First-principles data

When AgCuNiSn(010) [Ama2] (8.9 Å thick film) is calculated with SG4, the work function is 4.30 eV.